SrCaPd2O6 (Amm2) by HSE06 (remark: doubtful: it includes the strain energy of another functional's geometry) → CaPdO<sub>3</sub>–SrPdO<sub>3</sub> mixing energy (Cmcm endmembers as reference) 6.949 meV atom⁻¹
MnRh<sub>4</sub>NiGa<sub>2</sub> (P4/mmm), Co substituting for Ni, 1 in 4 by r2SCAN → substitution energy E<sub>sub</sub> 0.07 eV
V3S4 (P63/m), I substituting for S (4-fold site), 1 in 16 by LDA (remark: doubtful: it includes the strain energy of another functional's geometry) → substitution energy E<sub>sub</sub> 1.38 eV
PtCoO<sub>2</sub> delafossite by PBEsol (remark: doubtful) → electronic density of states near the Fermi level (within about 0.4 eV) 0.268 states/eV per atom